According to SevenNet-0+D3(BJ) (machine-learned potential), AlAsInSb [Pmm2, No. 25] (+1.5% biaxial strain in the (100) plane, other dimensions held) has a lowest optical phonon at the zone centre (negative if imaginary) of 72.24 cm⁻¹.
According to rev-vdW-DF2, B2 AlIr [Pm-3m, No. 221] (remark: without LO-TO splitting) has a top optical phonon of 283 cm⁻¹.
At the PET-MAD-S 1.6 (machine-learned potential) level, Ge₃SSeTe [Cm, No. 8] (remark: without LO-TO splitting) shows a top optical phonon of 245 cm⁻¹.
At the GGA-PBE level, IrCu3Al8 [C222] (+3% biaxial strain in the (001) plane, other dimensions held) shows a density of states within about 0.4 eV of the Fermi level of 0.418 states/eV per atom and a mean in-plane stress, positive in tension of 6.520 GPa.
According to r2SCAN+rVV10, NbSe₃TeW [P3m1, No. 156] (+1% biaxial strain in the (0001) plane) has a computed band gap of 0.0 eV.
At the EAM (force field) level, the Fe-Au-Ni compound FeAu₂Ni [P4/mmm, No. 123] (remark: not the ground state) shows a volume of 14 Å³ per atom.
At the PET-OMAD-S (machine-learned potential) level, Ge₃Se₂Sn₂Te₃ [Cm, No. 8] (-3% biaxial strain in the (001) plane) shows a volume of 26 Å³ per atom.
At the GGA-PBE level, cubic strontium molybdenum trioxide [Pm-3m, No. 221] shows a volume of 13 Å³ per atom.
At the GGA-PBE level, InGaPSb [Pmm2] (remark: without LO-TO splitting) shows a top optical phonon of 288 cm⁻¹.
According to r2SCAN+D3(BJ), STeW [Pm, No. 6] (-2% uniaxial strain along [010]) has a density of states within about 0.4 eV of the Fermi level of 0.248 states/eV per atom, an energy relative to the unstrained cell of 4.343 meV/atom and a uniaxial stress, positive in tension of -3.065 GPa.
According to PBE+D3(BJ), AsGaSe₂Te [R3m, No. 160] has a volume of 24 Å³ per atom.
According to GGA-PBE, elemental bismuth-V (remark: doubtful: it includes the strain energy of another functional's geometry) has an energy relative to the Pmma structure of 84.33 meV/atom.